{"formula": "Ba4HfZrNb2O12", "sg": "P4/mmm", "xc": "SevenNet-0 (machine-learned potential)", "volume [Å³/atom]": 14.8}
{"formula": "Y2Fe3SiGe4", "sg": "C2/c", "xc": "PBE", "volume [Å³/atom]": 16.1}